Relaxed structures from a DFT study of interstitial H in amorphous In2O3 (in cells of 150 atoms)

They can include metastable forms and reference structures, such as a clean host or a free molecule. Learned potentials proposed many of the starting structures, and made any amorphous part.

A periodic cell (HIn60O90, charge +1), relaxed in r2SCAN:
151
Lattice="12.5541 0 0 0 12.5541 0 0 0 12.5541" pbc="T T T"
In 8.261 0.218 0.026
In 5.173 5.846 0.041
In 1.532 0.35 0.102
O 1.284 10.734 0.115
O 7.895 10.423 0.422
O 2.432 8.128 0.554
In 9.764 9.163 0.62
In 3.315 10.163 0.857
O 2.241 3 1.131
O 3.206 12.323 1.139
O 8.326 2.996 1.231
O 11.897 7.512 1.23
In 0.536 9.167 1.178
O 11.307 2.219 1.254
O 5.253 2.5 1.26
O 5.865 7.442 1.401
In 1.968 6.206 1.491
In 8.232 6.303 1.523
In 11.302 12.515 1.597
In 5.141 0.274 1.738
In 6.691 9.338 1.716
O 9.199 0.069 1.802
O 0.099 4.99 1.764
O 3.925 5.412 1.798
O 11.27 10.212 1.786
O 0.756 0.662 2.135
O 8.562 8.295 2.22
O 4.997 10.592 2.161
In 0.52 2.928 2.318
In 9.95 3.277 2.513
In 3.708 3.217 2.578
O 1.879 10.066 2.627
In 6.835 2.99 2.694
O 9.846 5.397 2.657
O 6.925 5.168 2.806
In 11.742 6.42 3.094
O 6.666 0.798 3.176
In 5.245 6.573 3.187
O 1.526 7.072 3.319
In 2.23 12.183 3.275
O 3.82 1.031 3.397
O 7.177 10.21 3.615
In 8.355 12.027 3.638
O 11.005 12.19 3.636
O 11.598 2.814 3.889
O 2.011 3.697 3.887
In 11.302 10.094 3.921
O 5.18 3.266 4.082
O 10.764 7.99 4.132
O 8.452 3.236 4.211
O 4.394 8.409 4.302
In 8.501 8.662 4.408
In 2.204 8.977 4.434
In 5.175 10.325 4.397
O 6.956 7.22 4.472
In 8.056 5.366 4.715
In 5.314 1.158 4.915
In 2.09 5.741 4.942
O 4.316 5.825 4.915
O 9.475 10.467 4.905
O 3.125 10.986 4.877
O 1.327 0.641 5.047
In 11.798 0.885 4.969
O 12.408 5.705 5.057
O 0.344 9.813 5.134
O 8.447 0.403 5.48
In 2.061 2.538 5.68
In 11.344 3.957 5.695
O 5.744 11.824 5.665
O 9.78 5.273 5.861
O 2.112 7.564 5.978
In 4.981 4.146 6.078
In 10.984 7.081 6.08
In 5.405 7.324 6.094
In 8.371 2.326 6.175
O 10.569 2.041 6.319
O 9.083 7.889 6.282
O 6.237 2.402 6.372
O 6.732 5.336 6.427
O 3.703 1.535 6.455
O 2.768 4.42 6.575
O 11.564 11.991 6.593
O 6.265 9.125 6.704
In 9.486 11.701 6.698
In 2.581 12.062 6.684
O 0.373 3.105 6.793
In 12.502 10.133 7.173
O 1.962 10.198 7.614
In 6.163 11.176 7.609
O 11.978 8.063 7.653
O 1.18 0.739 7.947
O 11.753 5.323 7.899
In 2.481 8.081 7.887
In 7.968 8.449 7.854
In 11.666 1.252 8.011
O 4.409 7.027 7.956
O 8.328 10.549 7.954
O 8.566 3.076 8.119
In 1.192 4.566 8.077
O 4.108 12.031 8.139
In 5.063 1.646 8.194
H 11.927 6.247 8.184
O 6.765 0.511 8.341
O 5.205 3.951 8.336
In 7.248 4.708 8.433
O 9.891 0.217 8.651
O 1.973 6.313 9.043
O 6.982 6.867 8.957
O 11.603 10.442 9.083
In 3.893 5.178 9.371
O 5.691 10.146 9.362
In 8.264 1.342 9.494
O 11.611 2.695 9.547
In 2.084 1.43 9.642
O 2.303 3.63 9.553
In 10.636 4.539 9.61
O 9.262 8.479 9.56
In 5.268 8.088 9.691
In 11.361 8.265 9.733
O 3.167 8.859 9.726
In 9.56 10.793 9.748
In 3.549 10.933 9.84
O 8.678 5.07 10.001
O 4.132 1.45 10.108
O 11.487 6.3 10.379
O 1.86 12.046 10.517
O 6.963 2.778 10.554
O 8.048 11.874 10.663
In 8.178 7.036 10.816
O 4.212 6.651 10.907
In 0.058 10.826 10.946
In 2.133 7.498 11.025
O 0.439 8.693 10.955
O 6.652 8.402 11.307
In 6.488 10.564 11.309
O 9.301 1.688 11.386
O 1.084 2.058 11.456
O 4.309 4.12 11.52
O 10.595 10.011 11.464
In 11.39 2.1 11.633
In 5.321 2.204 11.668
O 4.438 10.486 11.715
In 8.407 3.713 11.798
In 2.226 3.809 11.759
O 10.598 4.142 11.824
O 1.394 5.712 12.034
O 11.892 0.046 12.085
O 7.231 5.481 12.331
O 6.175 0.305 12.437
In 11.585 5.932 12.43
O 9.516 7.104 12.472

A periodic cell (HIn60O90, charge +1), relaxed in HSE06:
151
Lattice="12.5541 0 0 0 12.5541 0 0 0 12.5541" pbc="T T T"
In 8.245 0.207 0.028
In 5.184 5.861 0.038
In 1.518 0.335 0.102
O 1.272 10.721 0.114
O 7.86 10.393 0.421
O 2.43 8.152 0.541
In 9.734 9.19 0.61
In 3.311 10.178 0.851
O 2.237 3.019 1.142
O 3.195 12.325 1.136
O 11.978 7.489 1.234
In 0.54 9.183 1.213
O 11.298 2.212 1.268
O 5.246 2.518 1.267
O 8.328 3.005 1.253
O 5.83 7.462 1.409
In 1.976 6.231 1.481
In 8.262 6.306 1.524
In 11.298 12.521 1.605
In 5.122 0.295 1.735
In 6.668 9.337 1.734
O 9.189 0.003 1.798
O 0.126 4.988 1.764
O 3.933 5.43 1.786
O 11.256 10.191 1.786
O 0.762 0.669 2.124
O 8.54 8.298 2.219
O 4.984 10.606 2.16
In 0.518 2.931 2.32
In 9.953 3.291 2.519
In 3.705 3.236 2.573
O 9.897 5.396 2.582
O 1.879 10.073 2.641
In 6.828 3.003 2.699
O 6.955 5.186 2.817
In 11.766 6.413 3.09
O 6.645 0.805 3.181
In 5.26 6.57 3.186
O 1.559 7.067 3.322
In 2.214 12.199 3.282
O 3.812 1.028 3.395
O 7.147 10.209 3.62
In 8.311 12.024 3.633
O 11.069 12.185 3.631
O 11.594 2.823 3.892
O 2.019 3.696 3.888
In 11.287 10.094 3.915
O 5.171 3.273 4.076
O 10.761 7.984 4.1
O 8.443 3.251 4.22
O 4.394 8.438 4.327
In 8.484 8.67 4.396
In 5.138 10.359 4.376
O 6.951 7.221 4.488
In 2.19 8.987 4.452
In 8.042 5.368 4.74
In 5.286 1.157 4.914
In 2.108 5.75 4.938
O 4.337 5.842 4.909
O 9.456 10.48 4.865
O 3.094 11.004 4.883
In 11.787 0.89 4.986
O 1.311 0.654 5.057
O 12.42 5.717 5.052
O 0.304 9.765 5.138
O 8.48 0.411 5.46
In 2.066 2.542 5.669
In 11.365 3.968 5.7
O 5.731 11.823 5.666
O 9.806 5.292 5.811
In 10.976 7.101 6.037
O 2.129 7.565 5.982
In 4.992 4.161 6.077
In 5.394 7.366 6.075
In 8.354 2.319 6.164
O 10.585 2.056 6.331
O 9.086 7.914 6.258
O 6.207 2.386 6.362
O 6.748 5.306 6.429
O 3.676 1.511 6.466
O 2.792 4.418 6.551
O 11.543 11.975 6.594
O 6.287 9.12 6.743
In 9.478 11.692 6.685
In 2.56 12.062 6.707
O 0.401 3.132 6.781
In 12.486 10.113 7.173
O 11.93 8.046 7.639
O 1.94 10.179 7.583
In 6.154 11.166 7.612
In 7.993 8.443 7.849
O 11.773 5.295 7.932
O 4.434 7.053 7.933
In 2.514 8.082 7.885
O 8.344 10.545 7.95
O 1.147 0.738 7.983
In 11.64 1.246 8.028
O 8.506 3.042 8.1
In 1.225 4.579 8.059
H 11.915 6.242 8.134
In 5.053 1.637 8.182
O 4.089 12.008 8.151
O 5.209 3.963 8.343
O 6.74 0.497 8.36
In 7.254 4.703 8.434
O 9.87 0.217 8.648
O 7.02 6.849 8.943
O 2.017 6.308 9.028
O 11.597 10.439 9.081
In 3.898 5.147 9.408
O 5.692 10.135 9.363
In 8.248 1.335 9.498
O 11.561 2.673 9.572
O 2.283 3.634 9.562
O 9.274 8.47 9.557
In 2.079 1.424 9.658
In 10.672 4.551 9.656
In 5.289 8.067 9.657
In 11.364 8.255 9.721
O 3.19 8.857 9.72
In 9.566 10.794 9.741
In 3.563 10.923 9.861
O 8.697 5.045 10.004
O 4.128 1.486 10.091
O 11.483 6.31 10.422
O 1.87 12.035 10.528
O 6.975 2.77 10.584
O 8.048 11.845 10.679
In 8.199 7.021 10.808
O 4.234 6.644 10.895
O 0.47 8.703 10.866
In 0.059 10.81 10.943
In 2.148 7.506 11.021
O 6.661 8.37 11.268
In 6.5 10.513 11.292
O 9.289 1.67 11.402
O 1.089 2.053 11.467
O 4.302 4.121 11.528
O 10.593 10.017 11.461
In 11.376 2.085 11.648
In 5.32 2.212 11.666
O 4.46 10.502 11.727
In 8.412 3.703 11.814
In 2.222 3.808 11.772
O 10.603 4.138 11.848
O 1.43 5.72 12.033
O 11.894 0.042 12.1
O 7.243 5.486 12.348
O 6.176 0.345 12.462
In 11.587 5.927 12.459
O 9.518 7.134 12.479

A periodic cell (HIn60O90, charge +1), relaxed in r2SCAN:
151
Lattice="12.5541 0 0 0 12.5541 0 0 0 12.5541" pbc="T T T"
In 11.305 5.85 0.017
In 1.518 0.304 0.074
O 1.232 10.641 0.074
O 7.892 10.348 0.36
O 2.428 8.134 0.565
In 9.832 9.148 0.665
In 3.324 10.174 0.807
O 11.848 7.594 1.117
O 3.207 12.324 1.105
O 11.349 2.236 1.244
O 8.354 2.919 1.204
O 2.264 3.056 1.154
O 5.301 2.482 1.257
In 8.174 6.332 1.407
O 6.014 7.391 1.36
In 0.574 9.181 1.375
In 1.997 6.202 1.545
In 11.299 12.54 1.62
In 5.165 0.282 1.685
In 6.75 9.324 1.727
O 3.996 5.447 1.831
O 9.2 12.523 1.762
O 0.181 5.06 1.894
O 10.053 5.377 1.936
O 11.311 10.252 1.864
O 0.758 0.656 2.126
O 5.053 10.612 2.087
In 0.565 2.958 2.326
O 8.639 8.258 2.267
In 9.984 3.307 2.469
In 3.768 3.239 2.568
O 1.96 10.153 2.613
In 6.896 2.948 2.675
O 7.038 5.164 2.799
O 6.687 0.752 3.16
In 11.637 6.356 3.165
In 5.365 6.566 3.182
In 2.253 12.254 3.274
O 3.864 1.05 3.354
O 1.624 7.179 3.352
O 7.25 10.191 3.61
In 8.406 12.037 3.653
O 10.928 12.253 3.676
O 11.658 2.88 3.875
O 2.129 3.753 3.922
In 11.326 10.164 4
O 8.524 3.221 4.145
O 5.268 3.26 4.076
O 4.459 8.462 4.086
O 10.918 8.053 4.166
In 5.229 10.389 4.298
In 8.563 8.596 4.438
In 2.255 9.054 4.388
O 6.959 7.197 4.593
In 8.097 5.388 4.694
O 10.147 5.47 4.841
In 11.811 0.972 4.95
In 5.329 1.128 4.886
O 3.185 11.035 4.853
O 1.347 0.719 5.03
In 2.205 5.795 4.969
O 4.454 5.799 4.959
O 9.491 10.411 4.99
O 0.445 9.939 5.142
O 0.093 5.752 5.165
O 8.46 0.433 5.488
In 2.106 2.648 5.73
In 11.39 4.022 5.726
O 5.783 11.805 5.652
In 4.943 7.581 6.039
O 2.617 7.709 5.953
In 5.201 4.133 6.058
In 11.175 7.046 6.127
In 8.349 2.393 6.169
O 10.548 2.125 6.285
O 9.197 7.691 6.301
O 3.695 1.544 6.431
O 6.231 2.26 6.399
O 7.199 4.799 6.445
In 2.599 12.128 6.644
O 11.524 12.055 6.552
O 2.704 4.563 6.711
O 6.201 9.093 6.678
In 9.437 11.707 6.726
O 0.382 3.045 6.811
In -0.001 10.324 7.178
O 12.363 8.144 7.528
O 11.41 5.248 7.646
In 6.141 11.125 7.599
In 7.921 8.321 7.741
O 2 10.281 7.666
In 2.214 8.123 7.92
O 8.299 10.436 7.916
O 1.136 0.667 7.955
In 11.635 1.29 7.974
O 4.293 7.021 7.978
In 0.911 4.663 8.082
O 4.106 12.046 8.114
In 5.048 1.578 8.183
O 8.649 2.957 8.186
O 5.188 3.945 8.258
O 6.742 0.427 8.396
In 7.239 4.52 8.581
O 9.929 0.112 8.661
O 6.946 6.793 8.877
O 1.786 6.359 9.036
In 3.721 5.194 9.059
O 11.613 10.276 9.087
O 5.571 10.084 9.312
In 11.414 8.011 9.417
O 9.332 8.372 9.431
In 8.287 1.239 9.487
O 11.645 2.686 9.53
O 2.181 3.693 9.504
In 10.609 4.526 9.507
In 2.022 1.46 9.617
In 5.21 8.021 9.636
In 9.545 10.624 9.722
O 3.017 8.82 9.763
In 3.456 10.896 9.764
O 8.678 5.053 10.014
O 4.074 1.492 10.07
O 11.479 6.223 10.432
O 6.956 2.787 10.463
O 1.79 12.031 10.499
O 8.04 11.753 10.61
In 8.149 7.02 10.723
O 4.191 6.521 10.803
O 0.34 8.538 10.937
In 12.517 10.84 10.96
In 2.196 7.388 11.076
O 6.611 8.363 11.207
In 6.436 10.507 11.248
O 9.285 1.598 11.371
O 1.097 2.052 11.47
O 10.58 10.07 11.517
In 11.387 2.084 11.61
In 5.33 2.18 11.626
O 4.311 4.031 11.587
O 4.393 10.498 11.649
In 2.242 3.806 11.73
O 10.553 4.062 11.748
H 12.373 8.209 11.691
In 8.402 3.643 11.784
O 11.892 0.053 12.102
O 1.452 5.692 12.098
O 7.206 5.416 12.265
O 6.19 0.295 12.374
O 9.428 7.187 12.381
In 8.278 0.083 12.533
In 5.158 5.762 12.534

A periodic cell (HIn60O90, charge +1), relaxed in HSE06:
151
Lattice="12.5541 0 0 0 12.5541 0 0 0 12.5541" pbc="T T T"
In 11.248 5.878 0.035
In 1.511 0.307 0.076
O 1.222 10.649 0.069
O 7.859 10.33 0.363
O 2.428 8.156 0.555
In 9.802 9.178 0.653
In 3.316 10.186 0.806
O 11.887 7.576 1.123
O 3.199 12.324 1.1
O 8.354 2.932 1.212
O 2.252 3.083 1.172
O 11.343 2.24 1.252
O 5.293 2.477 1.277
In 8.155 6.353 1.41
O 6.028 7.395 1.377
In 0.567 9.192 1.356
In 2.002 6.218 1.543
In 11.298 12.549 1.625
In 5.149 0.289 1.688
O 4.009 5.466 1.828
In 6.736 9.328 1.75
O 9.197 12.48 1.754
O 0.187 5.07 1.909
O 10.041 5.391 1.947
O 11.301 10.24 1.853
O 0.762 0.661 2.118
O 5.04 10.614 2.091
In 0.558 2.972 2.329
O 8.636 8.277 2.262
In 9.982 3.32 2.467
In 3.764 3.246 2.567
O 1.942 10.15 2.613
In 6.891 2.944 2.671
O 7.043 5.163 2.798
O 6.673 0.746 3.164
In 11.64 6.353 3.164
In 5.374 6.563 3.19
In 2.236 12.258 3.28
O 3.857 1.033 3.357
O 1.681 7.163 3.364
O 7.226 10.193 3.62
In 8.383 12.031 3.643
O 10.971 12.25 3.668
O 11.656 2.882 3.875
O 2.147 3.751 3.942
In 11.319 10.156 3.981
O 8.524 3.214 4.131
O 5.263 3.252 4.07
O 4.471 8.47 4.104
O 10.919 8.04 4.153
In 5.2 10.404 4.286
In 8.564 8.602 4.43
In 2.239 9.053 4.389
O 6.99 7.188 4.576
In 8.113 5.381 4.674
In 5.311 1.116 4.882
O 10.15 5.459 4.865
O 3.155 11.035 4.854
O 1.337 0.723 5.041
In 11.809 0.972 4.957
In 2.211 5.798 4.977
O 4.48 5.804 4.98
O 9.485 10.422 4.952
O 0.414 9.906 5.137
O 0.092 5.762 5.164
O 8.477 0.43 5.47
In 2.108 2.648 5.737
In 11.406 4.023 5.729
O 5.751 11.793 5.66
In 5.25 4.13 6.036
In 4.935 7.598 6.039
O 2.618 7.719 5.957
In 11.174 7.049 6.115
In 8.344 2.384 6.151
O 10.559 2.128 6.288
O 9.216 7.729 6.293
O 3.679 1.529 6.441
O 6.22 2.238 6.382
O 7.242 4.761 6.418
O 11.514 12.045 6.559
O 2.684 4.58 6.717
O 6.208 9.072 6.712
In 9.436 11.705 6.71
In 2.582 12.123 6.661
O 0.39 3.053 6.807
In 12.53 10.308 7.169
O 12.322 8.146 7.533
O 1.965 10.274 7.644
In 6.133 11.111 7.604
O 11.43 5.233 7.67
In 7.942 8.324 7.738
In 2.221 8.136 7.92
O 8.313 10.439 7.905
O 1.119 0.684 7.982
In 11.621 1.292 7.984
O 4.3 7.032 7.969
In 0.922 4.671 8.071
O 4.087 12.022 8.125
In 5.044 1.562 8.166
O 8.594 2.916 8.165
O 5.205 3.973 8.228
O 6.721 0.409 8.411
In 7.258 4.521 8.555
O 9.912 0.115 8.65
O 6.978 6.784 8.855
In 3.713 5.204 9.005
O 1.792 6.377 9.017
O 11.616 10.288 9.096
O 5.574 10.07 9.316
In 11.413 8.027 9.428
O 9.337 8.378 9.434
In 8.272 1.232 9.486
O 11.601 2.675 9.549
O 2.184 3.714 9.506
In 10.64 4.547 9.541
In 2.03 1.462 9.629
In 5.227 8.002 9.615
In 9.549 10.636 9.713
O 3.034 8.823 9.755
In 3.473 10.892 9.792
O 4.081 1.526 10.046
O 8.69 5.036 10
O 6.967 2.773 10.489
O 11.458 6.253 10.464
O 1.805 12.03 10.509
O 8.037 11.73 10.623
In 8.162 7.006 10.709
O 4.211 6.497 10.779
O 0.358 8.537 10.923
In 12.514 10.847 10.964
In 2.225 7.39 11.069
O 6.62 8.335 11.174
In 6.448 10.463 11.238
O 9.278 1.583 11.377
O 1.113 2.057 11.473
O 10.575 10.08 11.512
In 11.374 2.085 11.621
In 5.335 2.175 11.626
O 4.32 4.007 11.637
In 2.259 3.808 11.735
H 12.406 8.19 11.673
O 4.414 10.502 11.663
In 8.4 3.637 11.789
O 10.546 4.071 11.766
O 11.897 0.064 12.111
O 1.524 5.7 12.102
O 7.213 5.42 12.269
O 6.192 0.323 12.4
O 9.41 7.208 12.39
In 8.264 0.08 12.532
In 5.161 5.747 12.526

A periodic cell (HIn60O90, charge -1), relaxed in r2SCAN:
151
Lattice="12.5541 0 0 0 12.5541 0 0 0 12.5541" pbc="T T T"
In 1.524 0.304 0.046
In 11.392 5.9 0.025
O 1.25 10.673 0.055
O 7.828 10.361 0.344
O 2.414 8.127 0.528
In 9.754 9.236 0.606
In 3.304 10.166 0.788
O 2.288 2.995 1.123
O 3.207 12.324 1.097
O 8.367 2.933 1.216
In 0.529 9.151 1.206
O 11.339 2.209 1.254
O 5.311 2.515 1.252
O 11.982 7.449 1.331
In 8.215 6.346 1.442
O 5.994 7.396 1.367
In 1.951 6.22 1.537
In 11.311 12.506 1.58
In 5.157 0.296 1.688
In 6.707 9.325 1.725
O 9.206 12.474 1.727
O 3.976 5.451 1.8
O 11.289 10.204 1.826
O 0.205 4.99 1.955
O 10.064 5.395 2.023
O 0.767 0.645 2.112
O 5.029 10.617 2.079
In 0.58 2.916 2.315
O 8.622 8.304 2.25
In 3.773 3.262 2.544
In 10.004 3.323 2.479
O 1.912 10.11 2.569
In 6.901 2.981 2.684
O 7.048 5.177 2.806
O 6.702 0.774 3.146
In 5.34 6.561 3.173
In 2.253 12.209 3.241
In 11.682 6.35 3.251
O 3.865 1.036 3.352
O 1.684 7.132 3.386
O 7.227 10.219 3.591
In 8.423 12.037 3.628
O 10.97 12.227 3.639
O 11.661 2.856 3.881
O 2.126 3.725 3.879
In 11.347 10.112 3.97
O 5.251 3.274 4.07
O 4.455 8.469 4.069
O 8.518 3.249 4.163
O 10.92 8.032 4.268
In 5.218 10.388 4.303
In 8.527 8.635 4.42
In 2.251 9.032 4.358
O 6.915 7.224 4.532
In 8.08 5.437 4.74
O 3.192 11.016 4.827
In 11.827 0.946 4.939
In 5.347 1.145 4.874
O 4.435 5.806 4.933
O 9.497 10.446 4.936
O 1.365 0.667 5.001
O 10.121 5.454 4.997
In 2.208 5.785 4.98
O 0.479 9.992 5.115
O 0.09 5.754 5.21
O 8.466 0.434 5.46
In 2.143 2.588 5.645
O 5.785 11.818 5.641
In 11.427 3.99 5.742
In 4.958 7.571 6.043
O 2.665 7.714 5.956
In 5.132 4.156 6.088
In 8.363 2.38 6.154
O 9.06 7.729 6.227
O 10.555 2.098 6.286
In 11.088 7.024 6.306
O 3.718 1.514 6.416
O 6.237 2.31 6.372
O 7.077 4.944 6.463
O 11.543 12.057 6.548
O 2.774 4.475 6.634
In 2.622 12.111 6.631
O 6.198 9.094 6.689
In 9.463 11.719 6.702
O 0.442 2.948 6.75
In 0.028 10.316 7.173
O 12.536 8.177 7.52
In 6.158 11.134 7.59
O 11.546 5.051 7.67
O 2.035 10.314 7.674
In 7.952 8.351 7.802
In 2.17 8.092 7.911
O 8.298 10.478 7.873
O 1.154 0.638 7.961
In 11.661 1.288 7.974
In 1.01 4.565 8.049
O 4.342 6.94 7.978
O 8.61 3 8.146
H 10.361 7.051 8.144
O 4.139 12.052 8.111
In 5.065 1.597 8.176
O 6.771 0.463 8.338
O 5.2 3.924 8.304
O 9.903 0.166 8.633
In 7.253 4.587 8.566
O 6.965 6.805 8.93
O 1.84 6.279 9.019
O 11.522 10.324 9.021
In 3.777 5.18 9.191
O 5.602 10.065 9.297
In 11.383 8.023 9.445
In 8.28 1.293 9.473
O 11.625 2.665 9.547
O 2.235 3.636 9.5
In 10.674 4.572 9.541
In 2.056 1.428 9.616
In 5.175 8.009 9.637
O 9.192 8.553 9.623
O 3.057 8.787 9.71
In 9.517 10.714 9.725
In 3.436 10.864 9.714
O 8.713 5.067 10.031
O 4.11 1.481 10.077
O 6.978 2.81 10.491
O 11.554 6.211 10.486
O 1.807 12.018 10.482
O 7.966 11.806 10.591
In 8.134 7.046 10.776
O 0.311 8.64 10.828
O 4.115 6.568 10.854
In 12.532 10.759 10.91
In 2.014 7.433 11.025
In 6.412 10.485 11.23
O 6.522 8.325 11.271
O 9.29 1.609 11.368
O 1.112 2.056 11.449
O 4.322 4.074 11.538
In 11.394 2.085 11.616
In 5.339 2.209 11.629
O 10.514 10.3 11.567
O 4.369 10.513 11.623
In 2.244 3.809 11.734
In 8.435 3.674 11.794
O 10.58 4.079 11.802
O 11.935 0.064 12.083
O 1.41 5.673 12.101
O 7.224 5.451 12.289
O 6.179 0.329 12.393
O 9.473 7.227 12.416
In 8.264 0.101 12.511
In 5.155 5.838 12.527

A periodic cell (HIn60O90, charge -1), relaxed in HSE06:
151
Lattice="12.5541 0 0 0 12.5541 0 0 0 12.5541" pbc="T T T"
In 1.509 0.293 0.046
In 11.341 5.922 0.043
O 1.236 10.665 0.052
O 7.8 10.344 0.347
O 2.413 8.149 0.517
In 9.727 9.265 0.6
In 3.298 10.178 0.782
O 2.279 3.024 1.138
O 3.197 12.322 1.087
O 8.37 2.959 1.231
In 0.533 9.166 1.226
O 11.334 2.215 1.266
O 5.302 2.515 1.269
O 12.057 7.425 1.323
In 8.203 6.363 1.446
O 5.998 7.404 1.379
In 1.944 6.24 1.526
In 11.308 12.521 1.588
In 5.138 0.305 1.691
In 6.693 9.329 1.743
O 9.2 12.436 1.722
O 3.982 5.474 1.798
O 11.282 10.186 1.823
O 0.215 4.992 1.968
O 10.062 5.417 2.042
O 0.774 0.652 2.103
O 5.016 10.619 2.081
O 8.615 8.32 2.246
In 0.577 2.925 2.322
In 3.772 3.286 2.537
In 10.006 3.342 2.48
O 1.913 10.112 2.576
In 6.895 2.979 2.683
O 7.049 5.178 2.803
O 6.687 0.773 3.149
In 11.708 6.356 3.247
In 5.351 6.566 3.182
In 2.238 12.215 3.249
O 3.861 1.013 3.356
O 1.721 7.126 3.391
O 7.201 10.221 3.598
In 8.393 12.034 3.62
O 11.017 12.229 3.631
O 11.655 2.865 3.885
O 2.139 3.717 3.886
In 11.335 10.111 3.958
O 5.24 3.269 4.065
O 4.463 8.479 4.095
O 8.515 3.248 4.156
O 10.928 8.021 4.246
In 5.189 10.406 4.291
In 8.522 8.646 4.41
In 2.239 9.034 4.371
O 6.95 7.215 4.52
In 8.085 5.423 4.723
O 3.167 11.018 4.834
In 11.819 0.954 4.949
In 5.329 1.135 4.872
O 4.453 5.819 4.942
O 9.487 10.467 4.891
O 1.352 0.669 5.009
In 2.213 5.786 4.982
O 10.106 5.448 5.059
O 0.451 9.968 5.108
O 0.088 5.76 5.202
O 8.485 0.44 5.442
In 2.147 2.583 5.638
O 5.764 11.808 5.646
In 11.438 3.997 5.758
O 2.66 7.719 5.97
In 8.351 2.376 6.141
In 5.148 4.156 6.077
In 4.941 7.584 6.053
O 9.095 7.814 6.226
O 10.565 2.107 6.294
In 11.081 7.036 6.29
O 3.702 1.497 6.426
O 6.219 2.293 6.357
O 7.096 4.909 6.437
O 11.524 12.054 6.548
O 2.784 4.473 6.615
In 2.606 12.111 6.649
O 0.459 2.961 6.735
O 6.196 9.073 6.725
In 9.454 11.718 6.688
In 0.003 10.316 7.162
O 12.515 8.187 7.507
In 6.148 11.127 7.594
O 11.581 5.025 7.706
O 1.998 10.317 7.656
In 7.966 8.359 7.798
In 2.137 8.107 7.913
O 8.299 10.488 7.865
O 1.129 0.659 7.989
In 11.639 1.29 7.989
In 1.039 4.558 8.037
O 4.372 6.92 7.973
O 8.557 2.966 8.128
H 10.369 7.02 8.136
O 4.12 12.032 8.122
In 5.06 1.591 8.167
O 5.216 3.936 8.294
O 6.745 0.45 8.362
In 7.271 4.595 8.538
O 9.882 0.17 8.624
O 7.006 6.796 8.907
O 1.856 6.284 8.994
O 11.517 10.338 9.017
In 3.783 5.186 9.168
O 5.604 10.055 9.298
In 11.384 8.021 9.429
In 8.267 1.286 9.476
O 2.245 3.646 9.503
In 2.062 1.42 9.631
O 11.581 2.651 9.573
In 10.702 4.587 9.571
In 5.194 7.992 9.609
O 9.204 8.552 9.611
O 3.08 8.779 9.683
In 9.522 10.713 9.718
In 3.45 10.851 9.734
O 8.723 5.044 10.022
O 4.113 1.506 10.061
O 6.99 2.788 10.524
O 11.526 6.236 10.523
O 1.819 12.004 10.488
O 7.969 11.778 10.608
O 0.356 8.645 10.739
O 4.145 6.55 10.835
In 8.157 7.034 10.758
In 12.536 10.741 10.902
In 2.039 7.437 11.019
O 6.542 8.301 11.229
In 6.424 10.441 11.218
O 9.281 1.593 11.38
O 1.129 2.053 11.454
In 11.379 2.08 11.63
In 5.341 2.206 11.63
O 4.33 4.058 11.577
O 10.524 10.28 11.555
O 4.389 10.504 11.631
In 2.258 3.806 11.739
In 8.433 3.67 11.799
O 10.573 4.083 11.824
O 11.931 0.067 12.098
O 1.475 5.68 12.093
O 7.232 5.458 12.295
O 6.179 0.356 12.421
O 9.462 7.246 12.429
In 8.247 0.099 12.513
In 5.161 5.828 12.524
